Calculated properties

* BaCuSn (space group No. 129): r2SCAN+SOC ΔEf -0.43 eV/atom
* Zr2Au2GaAl (space group No. 187): LAK (remark: doubtful: it includes the strain energy of another functional's geometry) ΔEf -0.55 eV/atom